Calculated properties

- TaNb4Cu4Si4 [I4/m], Fe substituting for Cu, 1 in 8: DFT (LDA) N(E) within ~0.4 eV of E$_{F}$ 0.441 states/eV per atom, electron spin polarization in an energy window around E$_{F}$ -14.75 %, net spin magnetization integrated over the cell 2.163 Bohr magnetons, largest atomic spin magnetic moment 1.828 Bohr magnetons
- cubic CoGaMn$_{2}$ [No. 216], Ni$_\text{Ga}$ defect, sublattice concentration 1/8: DFT-r2SCAN N(E) within ~0.4 eV of E$_{F}$ 0.559 states/eV per atom, electron spin polarization in an energy window around E$_{F}$ -24.06 %, net spin magnetization integrated over the cell 66.61 Bohr magnetons, largest atomic spin magnetic moment 3.679 Bohr magnetons
- monoclinic CuLi$_{5}$Zn [No. 5]: HSE12 N(E) within ~0.4 eV of E$_{F}$ 0.305 states/eV per atom
- ZrAgIn2 [P4/mmm]: DFT-HSE06 N(E) within ~0.4 eV of E$_{F}$ 0.317 states/eV per atom
- CrPtPd6 [P4/mmm]: mBEEF N(E) within ~0.4 eV of E$_{F}$ 1.216 states/eV per atom, electron spin polarization in an energy window around E$_{F}$ 39.92 %, largest atomic spin magnetic moment 3.503 Bohr magnetons
- orthorhombic GeIn$_{2}$P$_{4}$Sn [No. 42], neutral Vac$_\text{P}$ defect (site 1 of 2), 32-atom supercell: DFT (LDA) N(E) within ~0.4 eV of E$_{F}$ 0.181 states/eV per atom
- triclinic Mo$_{2}$NbS$_{10}$Ta$_{2}$ [No. 1]: optB86b-vdW N(E) within ~0.4 eV of E$_{F}$ 0.429 states/eV per atom
- orthorhombic C$_{4}$Mo$_{3}$W [No. 31]: DFT-PBEsol N(E) within ~0.4 eV of E$_{F}$ 0.210 states/eV per atom
- hexagonal CNNbTi [No. 187]: AM05 N(E) within ~0.4 eV of E$_{F}$ 0.496 states/eV per atom
- Y5S7 [C2/m]: OFR2 N(E) within ~0.4 eV of E$_{F}$ 0.172 states/eV per atom
- hexagonal Si$_{3}$TiWZr$_{3}$ [No. 188], neutral Zr$_\text{i}$ defect, 32-atom supercell: DFT-PBEsol N(E) within ~0.4 eV of E$_{F}$ 0.574 states/eV per atom
- ZrTi2Pt9 [P4/mmm]: DFT-PBEsol (remark: doubtful: the average over energy may be far from the value at the Fermi level itself, and can even change the other way) N(E) within ~0.4 eV of E$_{F}$ 0.564 states/eV per atom